Calculated properties

* Sr2NiO3F (P4/nmm): hybrid DFT (HSE06) DOS within ~0.4 eV of E_F 0.135 states/eV per atom, spin polarisation of the electronic states near the Fermi level 44.57 %, maximum local spin moment 0.892 Bohr magnetons